Pd3Bi2MnO8 (P-1), Cd substituting for Bi, 1 in 4 / PBEsol / D(E) averaged from about 0.4 eV below to about 0.4 eV above EF: 0.118 states/eV per atom / degree of spin polarisation around EF: -16.78 % / M_tot per cell: 5.812 μ_B / maximum site-projected spin moment: 2.472 μ_B